DFT results

At the LDA (SIESTA, on a learned potential's structure, single-ζ) level, the Cl-doped Rh Σ11(113) grain boundary (substitution at the loose site) shows an area-specific resistance of 0.7377 fΩ m². At the LDA (SIESTA, unrelaxed, basis: double-ζ polarised, transmission mesh ang: 130) level, a Σ11(332) Cu GB with O inserted interstitially at position 1 shows an area-specific resistance of 0.4747 fΩ m². According to LDA (SIESTA, unrelaxed, basis: double-ζ polarised, transmission mesh ang: 130), a Σ19(331) grain boundary in Cu with P for its roomy atom, in a 2-fold cell has an area-specific resistance of 0.3524 fΩ m². According to r2SCAN (our DFT code, on a learned potential's structure), a Σ13(510) grain boundary in W with Si in hole 1 has an area-specific resistance of 1.193 fΩ m². At the LDA (SIESTA, unrelaxed, basis: double-ζ polarised) level, a (10-14) grain boundary in Ru shows an area-specific resistance of 0.5758 fΩ m². At the LDA (CP2K, unrelaxed, basis: double-ζ polarised, mesh ang: 28, transmission mesh ang: 130) level, a Σ5(310) grain boundary in molybdenum with carbon segregated to interstitial site 1 shows an area-specific resistance of 1.234 fΩ m². According to LDA (SIESTA, on a learned potential's structure, single-ζ), a Σ13(510) grain boundary in Mo with S in hole 1 and its tight atom taken out has an area-specific resistance of 1.201 fΩ m². According to LDA (SIESTA, unrelaxed, minimal basis), the Σ = 11 (113) boundary in copper has an area-specific resistance of 0.04782 fΩ m². According to LDA (SIESTA, unrelaxed, minimal basis), the Ir Σ5(210) STGB has an area-specific resistance of 0.2543 fΩ m². At the r2SCAN (CP2K, on a learned potential's structure) level, a 2-fold supercell of the Σ3(112) molybdenum grain boundary with carbon in interstice 1 and sulfur replacing the host atom at the tight site shows an area-specific resistance of 1.170 fΩ m². According to LDA (SIESTA, on a learned potential's structure, single-ζ), a Σ3 twist (110) grain boundary in Mo with S for its roomy atom and O for its tight atom has an area-specific resistance of 1.031 fΩ m². At the LDA (SIESTA, unrelaxed, basis: double-ζ polarised, transmission mesh ang: 130) level, a Σ3 (110) twist grain boundary in Mo with O at interstitial site 1 shows an area-specific resistance of 1.137 fΩ m².